Simulation summary

Na₂Cu₂US₄ in C2/m; r2SCAN meta-GGA; unsigned on-site spin magnetic moment (U, w/ SOC): 1.78 μB
rhombohedral K<sub>2</sub>HgUCl<sub>6</sub> in R3, #146; r2SCAN+U; unsigned on-site spin magnetic moment (U, w/ SOC): 1.75 μB; net spin magnetisation including spin-orbit coupling: 1.89 μB per formula unit
orthorhombic niobium ditelluride in Fmm2, #42; r2SCAN+rVV10; unsigned on-site spin magnetic moment (Nb, w/ SOC): 0.60 μB; net spin magnetisation including spin-orbit coupling: 0.86 μB per formula unit
orthorhombic CoNi<sub>4</sub>Pt in Imma, #74; r2SCAN meta-GGA; unsigned on-site spin magnetic moment (Co, w/ SOC): 2.05 μB; unsigned on-site spin magnetic moment (Ni, w/ SOC): 0.79 μB; unsigned on-site spin magnetic moment (Pt, w/ SOC): 0.28 μB; net spin magnetisation including spin-orbit coupling: 5.10 μB per formula unit
YbMnIrGe2 in I-4m2; r2SCAN meta-GGA; unsigned on-site spin magnetic moment (Mn, w/ SOC): 3.43 μB; net spin magnetisation including spin-orbit coupling: 0.07 μB per formula unit
Ba3ZrOs2O9 in P63/mmc; r2SCAN meta-GGA; unsigned on-site spin magnetic moment (Os, w/ SOC): 0.56 μB
La2NiPaS5 in Cmc21; r2SCAN meta-GGA; unsigned on-site spin magnetic moment (Pa, w/ SOC): 0.50 μB
tetragonal CrCu<sub>3</sub>Au<sub>12</sub> in P4/mmm, #123; r2SCAN meta-GGA; unsigned on-site spin magnetic moment (Cr, w/ SOC): 3.86 μB; net spin magnetisation including spin-orbit coupling: 4.53 μB per formula unit
tetragonal V<sub>2</sub>PdPt in P4/mmm, #123; r2SCAN meta-GGA; unsigned on-site spin magnetic moment (V, w/ SOC): 1.22 μB
NaPtTeO₆ in P-31c; r2SCAN meta-GGA; unsigned on-site spin magnetic moment (Pt, w/ SOC): 0.24 μB; net spin magnetisation including spin-orbit coupling: 0.83 μB per formula unit
Ti3V3Sn2 in R32; r2SCAN meta-GGA; unsigned on-site spin magnetic moment (V, w/ SOC): 1.52 μB
tetragonal CrIrPd<sub>2</sub> in P4/mmm, #123; r2SCAN meta-GGA; unsigned on-site spin magnetic moment (Cr, w/ SOC): 3.18 μB
LaCo2PaO6 in R-3; r2SCAN+U; unsigned on-site spin magnetic moment (Co, w/ SOC): 2.56 μB
monoclinic K<sub>3</sub>AgNp<sub>2</sub>Se<sub>6</sub> in C2/m, #12; r2SCAN+rVV10; unsigned on-site spin magnetic moment (Np, w/ SOC): 2.89 μB
tetragonal WMnRh<sub>2</sub> in I4/mmm, #139; r2SCAN meta-GGA; unsigned on-site spin magnetic moment (Mn, w/ SOC): 3.55 μB
triclinic Sr<sub>3</sub>LaMn<sub>2</sub>W<sub>2</sub>O<sub>12</sub> in P1, #1; r2SCAN+U; unsigned on-site spin magnetic moment (Mn, w/ SOC): 4.15 μB
rhombohedral HgMnCl<sub>6</sub> in R-3m, #166; r2SCAN+U+rVV10; unsigned on-site spin magnetic moment (Mn, w/ SOC): 3.20 μB
monoclinic Rb<sub>2</sub>CoPt<sub>2</sub>Se<sub>4</sub> in C2/m, #12; r2SCAN+rVV10; unsigned on-site spin magnetic moment (Co, w/ SOC): 1.11 μB
rhombohedral WMo<sub>3</sub>Fe<sub>8</sub> in R3m, #160; r2SCAN meta-GGA; unsigned on-site spin magnetic moment (Fe, w/ SOC): 2.62 μB; net spin magnetisation including spin-orbit coupling: 20.59 μB per formula unit
NaPuMo2O8 in I-4; r2SCAN+U; unsigned on-site spin magnetic moment (Pu, w/ SOC): 4.28 μB; net spin magnetisation including spin-orbit coupling: 4.84 μB per formula unit
trigonal Am<sub>2</sub>O<sub>2</sub>S in P-3m1, #164; r2SCAN meta-GGA; unsigned on-site spin magnetic moment (Am, w/ SOC): 5.24 μB; net spin magnetisation including spin-orbit coupling: 11.67 μB per formula unit
monoclinic PbIn<sub>2</sub>PaCl<sub>8</sub> in P2/m, #10; r2SCAN+rVV10; unsigned on-site spin magnetic moment (Pa, w/ SOC): 0.85 μB; net spin magnetisation including spin-orbit coupling: 0.93 μB per formula unit
Rb3Sc2NpS6 in C2/m; r2SCAN+rVV10; unsigned on-site spin magnetic moment (Np, w/ SOC): 3.42 μB
trigonal LiInPaCl<sub>6</sub> in P-31c, #163; r2SCAN+rVV10; unsigned on-site spin magnetic moment (Pa, w/ SOC): 0.86 μB; net spin magnetisation including spin-orbit coupling: 0.93 μB per formula unit